DFT results

We ran r2SCAN on YSc2MgO in P4/mmm and found that its field gradient Vzz (Mg) is 0.13 ×10²¹ V/m², its field gradient's asymmetry (Mg) is 0.00, its quadrupole coupling size (Mg) is 0.626 MHz, its highest NQR line (Mg) is 0.188 MHz, its field gradient Vzz (O) is -0.82 ×10²¹ V/m² and its field gradient's asymmetry (O) is 0.00.
We ran r²SCAN+U on tetragonal BiCoIrO6 in P4_2nm and found that its field gradient Vzz (Bi) is 20.6 ×10²¹ V/m², its field gradient's asymmetry (Bi) is 0.30, its quadrupole coupling size (Bi) is 210 MHz, its highest NQR line (Bi) is 34.8 MHz, its field gradient Vzz (Co) is -11.0 ×10²¹ V/m² and its field gradient's asymmetry (Co) is 0.06.